## aluminum niobate in P$\bar{4}$m2
PBEsol results
remark: doubtful
mean electron mass: 0.69 m_e

## Ti$_4$CoAlN$_2$ in P$\bar{6}$m2, -1.5% [0001] uniaxial strain
PBEsol results
density of states within about 0.2 eV of the Fermi level: 0.704 states/eV per atom
energy relative to the unstrained cell: 2.536 meV/atom
uniaxial stress, positive in tension: -4.330 GPa

## Rb$_3$TiF$_7$ in P4/mbm, (001) plane strained biaxially by +0.5%
PBE results
strain normal to the (001) plane: -0.409 %

## CaHg$_2$P$_2$ in I4/mmm
PBE+D3(BJ) results
volume: 22.3 Å³/atom